Calculated properties

H_i in a-In-Ga-Zn-O (In:Ga:Zn = 3:1:2), 168-atom supercell, sample 6, E_F at the CBM, referenced to ½H₂ by HSE06 (remark: a learned potential made the glass; the activation energy is too high, to judge by measurements; the highest saddle's energy is only estimated; corrected for the glass's own relaxation) → lowest formation energy plus long-range migration barrier (charge +1) -0.02 eV
amorphous HfO₂ film on amorphous SiO₂, O atom (bonded to 1 Si at 1.65 Å and 2 Hf at 2.14 to 2.32 Å; 2.3 Å from the defect's centre; 1.2 Å into the amorphous HfO2 from the interface) at an O vacancy (charge +2; 2.7 Å into the amorphous HfO2 from the interface) in a stack by HSE06 (remark: one small model of the interface; includes a wider rearrangement of the stack) → intrinsic-atomic-orbital (IAO) charge of O (ground state) -0.88 e
the gas-phase dissociation Zr(OiPr)⁻ → Zr⁻ + OiPr by ωB97M-V//ωB97X-D3(BJ) (remark: not checked against measurements; an atom's spin-orbit lowering may be too small) → dissociation energy at 0 K 4.88 eV
H-covered 4H-SiC(0001̄) with bilayer steps, apart from the reacting sites, reaction N2(g) → N2* (addition to dangling bonds; one N atom bonds to each site) at two neighbouring atoms of a step's edge (bare Si and bare Si), cell cross-section 2.62 nm² parallel to the surface by transition-state theory on ωB97M-V//r2SCAN+rVV10 (remark: r2SCAN+rVV10 missed its lab check on barriers; a spin crossing wasn't calculated; a structure isn't fully relaxed; its electronic state is in doubt) → log10 of the rate of crossing the barrier in s⁻¹ (from the gas at 1 Torr, per free site, 1100 °C) 2.7, log10 of the rate of crossing the barrier in s⁻¹ (from the gas at 1 Torr, per free site, 1350 °C) 2.9, log10 of the rate of crossing the barrier in s⁻¹ (from the gas at 1 Torr, per free site, 1600 °C) 3.1
bare Ru(0001), reaction [C4H7O2]* + Hf(NMe2)4 → NMe2* + [C4H7O2]Hf(NMe2)3* (Hf(NMe2)4 = tetrakis(dimethylamido)hafnium) at a full inhibitor layer of butanoic acid (bound by nPrCOOH → C4H7O2* + ½ H2; 6.3 per nm²), 1.57 nm² cell by r2SCAN+rVV10 (remark: not checked against measurements; a surface atom is drawn up, over an unknown barrier; from a constrained structure, not a true saddle) → transition-state energy (relative to the separated reactants) 8.49 eV, activation barrier (from the adsorbed state) 9.06 eV
amorphous hydrogenated silicon nitride (SiN:H) with 20 atomic percent hydrogen (simulation cell Si₄₄N₆₂H₂₆), one NH3 molecule by r2SCAN on r2SCAN+rVV10 geometries (remark: not checked against measurements; the glass is a bond-switching model; for the intact gas, which may also react with the glass; in some cells a lower path may be missing, or counted from a lower form of the glass) → barrier to diffusion (highest point of the easiest path through the glass, relative to the lowest site, median over 5 cells) 2.58 eV
In₂O₃ in the amorphous phase, In atom (bonded to 6 O; to 5 O without the defect; 3.32 Å from the defect) at interstitial H (charge -1; as a hydroxyl; nearest metals In at 2.6 Å, In at 2.7 Å, In at 2.8 Å, In at 2.8 Å and In at 3.1 Å) by LAK on r2SCAN geometries (remark: such values missed their lab check, which had only other elements; a learned potential made the glass; it may ionize in a larger cell; metals trap two of the electrons, and in HSE06 such forms are almost never as stable as charge +1; includes a lasting rearrangement of the glass) → quadrupole coupling C_Q of ¹¹⁵In -186 MHz
the reaction NbI3* → NbI2* + I* on Si-terminated NbSi2(10-12) by harmonic transition-state theory on rev-vdW-DF2 (remark: this method missed its lab check on barriers; the surface itself rearranges) → log10 of the forward rate constant in s⁻¹ (200 °C) 10.3, log10 of the forward rate constant in s⁻¹ (300 °C) 10.7, log10 of the forward rate constant in s⁻¹ (400 °C) 11.0, log10 of the backward rate constant in s⁻¹ (300 °C, per site at unit coverages) 8.5
Cl solute at the Σ7(321)[1̄11] STGB of fcc Ir, substitutional at an Ir site 0.5 Å from the GB plane, one solute per 0.83 nm² by r²SCAN (remark: this method missed its lab check) → segregation energy from a substitutional site in bulk Ir (negative if bound) -1.45 eV
amorphous Al₂O₃ film surface with an areal OH density of 7.2/nm², reaction O-H* + WF6 → O-WF5* + HF at a full inhibitor layer of acetic acid (bound by AcOH + OH* → C2H3O2* + H2O; 5.4 per nm²), less one molecule per cell,, 1.11 nm² periodic slab, gas held at 10 Pa by transition-state theory on ωB97M-V//r2SCAN+rVV10 (remark: not checked against measurements; one patch of a glass that a learned potential made; the reference layer relaxed to a lower form; the slab has a lower form; with estimated vibrations) → log10 of the net rate per site in s⁻¹, ignoring competing reactions (250 °C) -12.8, log10 of the net rate per site in s⁻¹, ignoring competing reactions (400 °C) -10.1, log10 of the net rate per site in s⁻¹, ignoring competing reactions (550 °C) -8.3
e + CF₃OCH₃ → CF₃OCH₂⁻ + H (gas-phase dissociative attachment, rearranged anion), parent molecule: methyl trifluoromethyl ether by CCSD(T)//ωB97X-D3(BJ) (remark: not checked against measurements) → thermochemical threshold energy at 0 K 2.06 eV
a-InGaZnO (In:Ga:Zn = 1:2:1), O atom (bonded to 1 In, 2 Ga and 1 Zn; to 1 In, 1 Ga and 1 Zn without the defect; 2.39 Å from the defect) at interstitial H (charge -1; as H on metal; nearest metals Ga at 1.7 Å, Zn at 1.7 Å, Ga at 2.5 Å, Zn at 2.7 Å and Ga at 3.0 Å) by HSE06 on r2SCAN geometries (remark: such values missed their lab check; a learned potential made the glass; usually not the lowest form at this charge; includes a lasting rearrangement of the glass) → quadrupole coupling C_Q of ¹⁷O -2.62 MHz
the reaction SiHI2* → SiHI* + I* on Si-terminated tetragonal WSi2(112) by harmonic transition-state theory on optB88-vdW//rev-vdW-DF2 (remark: the same calculation in rev-vdW-DF2 missed its lab check on barriers; the path may rise further; only an estimate, as no saddle converged) → log10 of the forward rate constant in s⁻¹ (200 °C) 7.3, log10 of the forward rate constant in s⁻¹ (300 °C) 8.2, log10 of the forward rate constant in s⁻¹ (400 °C) 8.8, log10 of the backward rate constant in s⁻¹ (300 °C, per site at unit coverages) 4.1
low-density non-crystalline InGaZnO₄ (mass density 5.24 g/cm³), O atom (bonded to 2 Ga and 1 Zn; 3.86 Å from the defect) at an O vacancy holding one H (charge +1; as H on metal; the missing O was bonded to 1 In, 1 Ga and 1 Zn; nearest metals Zn at 1.9 Å, In at 2.2 Å, Zn at 2.7 Å, Ga at 2.9 Å and In at 3.2 Å) by r²SCAN (remark: not checked against measurements; a learned potential made the glass; without the cell's charged background, about 0.2 eV higher per unit of positive charge; with the core hole its sign may differ) → initial-state O 1s binding-energy shift (relative to its element's mean in the defect-free film) 0.42 eV, initial-state O 1s binding-energy shift (relative to the same atom without the defect) 0.00 eV
gas-phase reaction CH3NCH2 → CH2N + CH3 by rev-vdW-DF2//PBE0-D3(BJ) → reaction enthalpy at 298 K 307.0 kJ/mol
surface step CoH* + H* → Co* + H₂* on a Co(0001) surface by harmonic transition-state theory on RPBE//rev-vdW-DF2 (remark: probably too high; only an estimate, as no saddle converged) → log10 of the forward rate constant in s⁻¹ (200 °C, per site at unit coverages) 4.9, log10 of the forward rate constant in s⁻¹ (300 °C, per site at unit coverages) 6.6, log10 of the forward rate constant in s⁻¹ (400 °C, per site at unit coverages) 7.8, log10 of the backward rate constant in s⁻¹ (300 °C, per site at unit coverages) 10.2
Br-loss channel forming GaCl⁻ in DEA to gaseous GaClBr by ωB97M-V//ωB97X-D3(BJ) (remark: not checked against measurements) → thermochemical threshold energy at 0 K 1.20 eV
RhCl(PF₃)₂ on NH-precovered Rh(111) (3.8 NH/nm²), 1.57 nm² of surface per periodic cell by rev-vdW-DF2 (remark: it may split as it lands) → shortest bond from adsorbate Rh to surface Rh 2.59 Å, shortest bond from adsorbate Cl to surface Rh 2.38 Å, Rh-Cl bond length within the adsorbate 2.53 Å, Rh-P bond length within the adsorbate 2.18 Å, longest F-P bond length within the adsorbate 1.60 Å
the gas-phase dissociative electron attachment e⁻ + OsF2 → OsF⁻ + F by CCSD(T)//ωB97X-D3(BJ) (remark: not checked against measurements) → thermochemical threshold energy at 0 K 3.38 eV
α-quartz silicon dioxide, (P_Si–C_Si) defect complex, charge 0, spin 1/2, about C1 symmetry, nucleus: C with 3 O at 1.35 to 1.37 Å, part of the defect and with the most spin by HSE06 (remark: this charge is never the stable one) → principal ¹³C hyperfine value (smallest in size) 410 MHz, principal ¹³C hyperfine value (middle in size) 410 MHz, principal ¹³C hyperfine value (largest in size) 626 MHz, core-polarization part of the isotropic ¹³C hyperfine coupling -73.2 MHz
gas-phase reaction Fe(CO)4(SMe2) → Fe(CO)3(SMe2) + CO by PBE0-D3(BJ) (remark: this method missed its lab check; a ground state's spin is unsure) → bond dissociation enthalpy at 298 K 135.5 kJ/mol, reaction entropy at 298 K and 1 bar 198 J/(mol K)
pair of neutral H and Cd atoms in vacuum, zero of energy at infinitely separated atoms, lowest electronic state obtained by scalar-relativistic Hartree-Fock (remark: not checked against measurements) → interaction energy (0.25 Å apart) 634.0 eV, interaction energy (0.3 Å apart) 432.5 eV, interaction energy (0.35 Å apart) 301.1 eV, interaction energy (0.4 Å apart) 212.7 eV, interaction energy (0.45 Å apart) 152.5 eV, interaction energy (0.5 Å apart) 111.2 eV
titanium in P6₃/mmc, pure shear stress on the (0001) plane in the [11̄00] direction by GGA-PBEsol (remark: the same calculation in r2SCAN missed its lab check; in r2SCAN the structure is unstable, or nearly so, even before it's strained; sensitive to the electronic smearing; earlier instabilities weren't tested) → ideal shear strength (first peak of the true stress) 5.23 GPa
P42/nmc tetragonal ZrO₂, Y on 6.25% of cation sites, compensating O vacancies on 1.56% of O sites, epitaxial constraint: polar phase (111), biaxial strain -1%, orientation of lowest energy for this phase, 1 SQS, Zr₃₀Y₂O₆₃ by LDA (remark: the same calculation in r2SCAN+rVV10 missed its lab check) → mean static permittivity (at fixed strain) 35.6, static permittivity normal to the film (at fixed strain, with its fourfold axis at about 55° to the film's normal) 38.0, lowest principal static permittivity (at fixed strain) 23.3, middle principal static permittivity (at fixed strain) 36.6, highest principal static permittivity (at fixed strain) 46.8
clean C54-TiSi₂(001), surface Ti atom (bonded to 8 Si, and to Cl and Al of the adsorbate; 0.1 Å above the adsorbate-free surface's top heavy atom) beside intact adsorbed AlCl3, surface coverage 0.64 nm⁻² by RPBE ΔSCF on r2SCAN+rVV10 geometries (remark: its lab check passed, but had no case like this; the thin slab distorts; the surface is metastable, as it has a lower form; at best metastable, as a reacted form is lower; a bond of the surface opens) → core-level Ti 2p3/2 binding-energy shift (relative to the substrate's own line) 0.77 eV
amorphous TiO₂ film surface with an areal OH density of 4.1/nm², reaction O-H* + HfCl4 → O-HfCl3* + HCl at a full inhibitor layer of butanethiol (bound by BuSH + OH* → C4H9S* + H2O; 2.7 per nm²), cell footprint 1.46 nm² by ωB97M-V//r2SCAN+rVV10 (remark: not checked against measurements; an unconfirmed saddle; one patch of a glass that a learned potential made) → transition-state energy (relative to the separated reactants) -1.05 eV, activation barrier (from the adsorbed state) 1.17 eV, shift of the transition-state energy by the inhibitor (inhibited less uninhibited surface, each at its best site) 0.39 eV
gaseous Co(NH2)(chd), name: amido(1,3-cyclohexadiene)cobalt by binary-encounter-Bethe (BEB) theory on Hartree-Fock orbitals with an ωB97M-V threshold (remark: not checked against measurements; its ionization threshold is unsure; Hartree-Fock's electronic state may differ from DFT's; a ground state's spin is unsure) → peak total electron-impact ionization cross section 18.8 Å², electron energy at the peak of the ionization cross section 80 eV
5-atom Sb nanocluster on adsorbate-free beta-Mo₂N(001), most stable cluster geometry obtained, surface reaction not included by RPBE (remark: the same calculation in r2SCAN+rVV10 missed its lab check; a much lower form may have been missed; a cluster fell apart in this method) → binding energy per atom against isolated adatoms (positive if bound) -0.72 eV, binding energy per atom against free atoms (positive if bound) 3.10 eV, energy to split into adsorbed clusters of 3 and 2 atoms -0.25 eV
wurtzite aluminum nitride in P6₃mc, (V_N–V_Al) defect complex, charge +1, spin 1/2, about C1 symmetry, nucleus: N with 4 Al at 1.88 to 1.90 Å, 2.91 Å from the atom with the most spin, the higher in isotropic coupling's size of 2 such by HSE06 → isotropic ¹⁴N hyperfine coupling a 3.67 MHz, axial ¹⁴N hyperfine coupling b (A∥ = a + 2b) 1.88 MHz, quadrupole coupling eQVzz/h of ¹⁴N 0.08 MHz, net spin on the atom (in its Voronoi cell) 0.032 electrons, net s spin on the atom (in its PAW sphere) 0.002 electrons, net p spin on the atom (in its PAW sphere) 0.023 electrons
aqueous cleavage of the Si-O bond of Si(OH)-O at a bridgehead of the cage Si(OSiH2O)3SiH (a cluster model of SiO2) by water, extra explicit H2O: 3, medium: pure water, mechanism: associative by r2SCAN-D4/SMD//B3LYP-D4 (remark: this method missed its lab check) → Gibbs energy barrier at 25 °C (largest rise from the reactants or any minimum reached first) 79.3 kJ/mol, log10 of the Eyring rate per bond in s⁻¹ (25 °C, in pure water) -1.1
aqueous [Ce(NH3)(H2O)8]³⁺, tricapped trigonal prismatic, doublet by ωB97M-V/SMD//B3LYP-D4 with no outer waters → HOMO energy -9.198 eV, LUMO energy (may be a diffuse state) 0.155 eV, continuum solvation energy -1793.0 kJ/mol, dipole moment (about the center of mass) 7.59 D
HCHO adsorbed on the clean W(110) surface, not dissociated, surface concentration 0.88E14 cm-2 by r2SCAN+rVV10 (remark: this method missed its lab check) → adsorption energy (negative if bound) -2.83 eV